Hf4RhIn (P4/mmm); r2SCAN+rVV10; density of states within about 0.2 eV of the Fermi level: 0.602 states/eV per atom
Cr3Si-type Nb3Rh; DFT-PBEsol; density of states within about 0.2 eV of the Fermi level: 0.774 states/eV per atom; shear modulus (Hill average): 92.75 GPa; Young's modulus (Hill average): 244.0 GPa; elastic constant C11: 412.4 GPa; elastic constant C12: 123.8 GPa; elastic constant C44: 68.49 GPa